DFT results

Within PBEsol on HSE06 geometries, an O vacancy (charge -1; spin moment 1 μB; 0.2 Å into the monoclinic HfO2 from the interface; nearest its centre are Si at 1.4 Å, O at 2.0 Å and Hf at 2.0 Å) in a stack of m-HfO2(001)/a-SiO2 heterostructure (remark: atoms' shifts narrowly missed their lab check; one small model of the interface) is found to have a Hf 4f ΔBE due to the defect (initial state, single atom, r = 3.6 Å from the defect centre) of -0.24 eV and a Si 2p ΔBE due to the defect (initial state, single atom, r = 3.6 Å from the defect centre) of -0.27 eV.